Calculated properties

TiVRu$_{2}$ (space group Fm-3m, cubic) by PET-OMAD-S (machine-learned potential) -> mixing enthalpy with respect to Pm-3m VRu and Pm-3m TiRu 12.34 meV per atom